First-principles data

β-Li₃TaO₄ (C2/c) | DFT (r2SCAN) | C44: 94.6 GPa | C55: 96.2 GPa | C66: 88.3 GPa | C15: -10.6 GPa | C25: -2.5 GPa | C35: -15.9 GPa